DFT results

## Lu$_2$VCrO$_6$ (P4/mmm, tetragonal)
PBE results
magnetic moment per atom: 0.44 μ_B/atom